crystal & space group & functional & remark & mixing energy relative to Rb₂ZrBr₆ and Rb₂ZrCl₆ in the Fm3̄m structure [meV atom⁻¹] \\
\hline
Br5 Cl1 Rb2 Zr1 & #107 & B3PW91 & doubtful: it includes the strain energy of another functional's geometry & 0.756 \\